Task: estimate the r2SCAN+rVV10 with HSE06 band edges result for the R-3m RbTmS2(10-14)/R-3 ZnSnF6(01-12) interface (remark: 4f levels left out).
Answer: barrier height for holes going from RbTmS2 to ZnSnF6 5.35 eV and barrier height for electrons going from ZnSnF6 to RbTmS2 2.20 eV

Task: estimate the r2SCAN+rVV10 with HSE06 band edges result for Cmcm InI(001) on R-3c Al2O3(01-12).
Answer: barrier height for holes going from InI to Al2O3 3.29 eV and barrier height for electrons going from Al2O3 to InI -3.49 eV

Task: estimate the r2SCAN+rVV10 with HSE06 band edges result for the F-43m AlP(110)/Cmcm La3TaO7(001) interface.
Answer: barrier height for holes going from AlP to La3TaO7 2.59 eV and barrier height for electrons going from La3TaO7 to AlP -0.0755 eV

Task: estimate the r2SCAN+rVV10 with HSE06 band edges result for F-43m InSb(110) on P63/mmc InGaO3(10-12).
Answer: barrier height for holes going from InSb to InGaO3 3.41 eV and barrier height for electrons going from InGaO3 to InSb 0.204 eV

Q: What does r2SCAN+rVV10 with HSE06 band edges give for the Cc Cu2GeS3(010)/Fm-3m GeTe(110) interface, fit 2?
A: The barrier height for holes going from Cu2GeS3 to GeTe is -0.996 eV and the barrier height for electrons going from GeTe to Cu2GeS3 is -0.0471 eV.

Task: estimate the r2SCAN+rVV10 with HSE06 band edges result for the Fm-3m CaF2(110)/F-43m YNiBi(110) interface.
Answer: barrier height for holes going from CaF2 to YNiBi -6.86 eV and barrier height for electrons going from YNiBi to CaF2 2.41 eV

Task: estimate the r2SCAN+rVV10 with HSE06 band edges result for Cmce Ba5Sb4(001) on Fm-3m SrSe(100).
Answer: barrier height for holes going from Ba5Sb4 to SrSe 2.15 eV and barrier height for electrons going from SrSe to Ba5Sb4 -0.0802 eV

Q: What does r2SCAN+rVV10 with HSE06 band edges give for the Ia-3 Gd2O3(110)/Pm-3m TlCl(110) interface (remark: 4f levels left out)?
A: The barrier height for holes going from Gd2O3 to TlCl is -1.08 eV and the barrier height for electrons going from TlCl to Gd2O3 is 2.05 eV.

Task: estimate the r2SCAN+rVV10 with HSE06 band edges result for the P-3m1 Ge2Sb2Te5(0001)/P4/nmm SrHBr(001) interface.
Answer: barrier height for holes going from Ge2Sb2Te5 to SrHBr 2.53 eV and barrier height for electrons going from SrHBr to Ge2Sb2Te5 -1.91 eV

Task: estimate the r2SCAN+rVV10 with HSE06 band edges result for the R-3m RbErS2(0001)/P42/nmc HfO2(101) interface (remark: 4f levels left out).
Answer: barrier height for holes going from RbErS2 to HfO2 5.49 eV and barrier height for electrons going from HfO2 to RbErS2 2.35 eV

Q: What does r2SCAN+rVV10 with HSE06 band edges give for the Amm2 BaTiO3(100)/F-43m CuBr(100) interface, fit 2?
A: The barrier height for holes going from BaTiO3 to CuBr is -1.88 eV and the barrier height for electrons going from CuBr to BaTiO3 is -0.550 eV.

Task: estimate the r2SCAN+rVV10 with HSE06 band edges result for the Pnma GeS(001)/P-4m2 InGaSb2(100) [zincblende (110)] interface.
Answer: barrier height for holes going from GeS to InGaSb2 -0.447 eV and barrier height for electrons going from InGaSb2 to GeS 1.13 eV

Q: What does r2SCAN+rVV10 with HSE06 band edges give for the P3121 Se(10-10)/I-42d CuAlS2(101) interface?
A: The barrier height for holes going from Se to CuAlS2 is 0.510 eV and the barrier height for electrons going from CuAlS2 to Se is -1.05 eV.

Q: What does r2SCAN+rVV10 with HSE06 band edges give for P4/nmm SnO(001) on I-42m Cu2ZnSiTe4(001)?
A: The barrier height for holes going from SnO to Cu2ZnSiTe4 is -0.239 eV and the barrier height for electrons going from Cu2ZnSiTe4 to SnO is -0.875 eV.

Task: estimate the r2SCAN+rVV10 with HSE06 band edges result for the P-4m2 CdZnTe2(100) [zincblende (110)]/Pm-3m LaAlO3(110) interface.
Answer: barrier height for holes going from CdZnTe2 to LaAlO3 2.66 eV and barrier height for electrons going from LaAlO3 to CdZnTe2 -0.675 eV

Q: What does r2SCAN+rVV10 with HSE06 band edges give for F-43m TiPtGe(110) on Ama2 Sr2SnS4(010), fit 2?
A: The barrier height for holes going from TiPtGe to Sr2SnS4 is 1.87 eV and the barrier height for electrons going from Sr2SnS4 to TiPtGe is -0.216 eV.